Computed values

Crystal; Space group; System; Functional; Distance between the In-As neighbours that the load stretches most (at 0% shear strain) [Å]; Distance between the In-As neighbours that the load stretches most (at 1.4% shear strain) [Å]; Distance between the In-As neighbours that the load stretches most (at 3.5% shear strain) [Å]; Distance between the In-As neighbours that the load stretches most (at 7% shear strain) [Å]; Distance between the In-As neighbours that the load stretches most (at 10.5% shear strain) [Å]; Distance between the In-As neighbours that the load stretches most (at 14% shear strain) [Å]
InAs; F-43m; (111)[11-2] shear at a constant hydrostatic pressure of 4 GPa, other stress components relaxed, stress and strain relative to the hydrostatic state; r²SCAN; 2.593; 2.595; 2.597; 2.601; 2.605; 2.609